[rVV10] V2Sn2S7Se (space group P3m1), at 1 GPa (remark: doubtful: the average over energy may be far from the value at the Fermi level itself, and can even change the other way): density of states within about 0.4 eV of the Fermi energy = 0.425 states/eV per atom